First-principles data

We ran DFT-PBE on Tl2CrMnCl6 (P4/mmm) (-2% uniaxial strain along [100]) and found that its lattice parameter c is 10.02 Å, its ρ_calc is 4.832 g/cc, its average distance from each atom to its closest neighbor is 2.678 Å, its shortest bond length from Tl to its first coordination sphere is 3.461 Å, its longest Tl bond length in the first coordination shell is 3.616 Å and its average lateral strain is 0.551 %.
We ran HSEsol on a two-dimensional crystal of germanium monosulfide (uniaxially strained in-plane by -1.2%, normal to a shortest lattice vector) and found that its ionization potential (IP) is 4.96 eV.
We ran WC on LiMg2 (P-6m2) and found that its electronic density of states near the Fermi level (within about 0.2 eV) is 0.442 states/eV per atom.
We ran DFT-PBE on Li2PbMgP2O8 (P-3) (+1.6% uniaxial strain parallel to [11-20]) and found that its average lateral strain is -0.440 %.
When CuGaW2O8 (P2) is calculated with SevenNet-0 (machine-learned potential), the atomic volume is 11.3 Å³ per atom.
We ran DFT-PBEsol on TiHf2NbO8 (P2) (+1.5% uniaxial strain parallel to [010]) and found that its a is 5.506 Å, its unit cell dimension b is 5.642 Å, its lattice parameter c is 5.716 Å, its ρ_calc is 6.646 g/cc, its average distance from each atom to its closest neighbor is 1.997 Å and its shortest bond length from O to its first coordination sphere is 1.966 Å.
We ran DFT (LDA) on NiBrI (R3m) (ε_biax = +1% in the (0001) plane) and found that its net magnetic moment μ is 0.00 Bohr magnetons per atom.
When GeSi2O6 (C2) is calculated with PET-OMAD-S (machine-learned potential), the bulk modulus K is 34 GPa.
We ran DFT-PBE on PbFCl-type BaFI (-1.5% uniaxial strain parallel to [110]) and found that its E_strained − E_unstrained is 0.525 meV atom⁻¹ and its stress along the uniaxial loading direction (positive for tension) is -0.365 GPa.
When ScAlN2 (P4/mmm) (ε_biax = +2.4% in the (100) plane) is calculated with DFT-PBE, the calculated E_gap is 0.63 eV.
When ZrReS3Te (P3m1) is calculated with SCAN, the electronic density of states near the Fermi level (within about 0.2 eV) is 0.800 states/eV per atom.
When Pt4SiGe (P-6m2) is calculated with optB86b-vdW, the electronic density of states near the Fermi level (within about 0.2 eV) is 0.447 states/eV per atom.
We ran PBE+U on EuPt2C2 (Fddd) and found that its net magnetic moment μ is 1.39 Bohr magnetons per atom.
When Zr2TiVSi4 (Pmm2) (at 6 GPa) is calculated with DFT-r2SCAN, the atomic volume is 15.6 Å³ per atom.
When NaMn4Co3O12 (Im-3) is calculated with PBE+U, the ΔHf is -1.65 eV/atom.
We ran DFT-PBE on a two-dimensional crystal of ZrSnS4 (biaxial in-plane strain ε = +0.5%) and found that its reciprocal of the direction-averaged inverse hole effective mass is 0.349 m₀, its E_strained − E_unstrained is 0.458 meV atom⁻¹ and its avg. in-plane σ2D (tension > 0) is 0.389 N/m.